Computed values

[GGA-PBEsol] rock salt CeSb, bismuth replacing antimony (Bi(Sb)), substituted fraction x = 1/16: unit-cell parameter a = 6.272 Å, mean dopant-site bond length (CN = 6) = 3.166 Å, ΔV/V (per-atom volumes) = 0.380 %